DFT results

formula & symmetry & system & theory & remark & E_surf [J m-2] \\
\hline
Cr2Se2IBr & Pm, no. 6 & (102) surface plane & r²SCAN+rVV10 & may be polar & 0.40 \\